DFT results

1. MoBe22 [Fd-3m], compare: mixture: PBEsol band gap in PBEsol 0.00 eV; vs experimental value: band gap = 0 eV (cubic, like Be22Re, a metal, no gap)
2. Ta4MnB5 [Cmcm], compare: mixture: PBEsol band gap in PBEsol 0.00 eV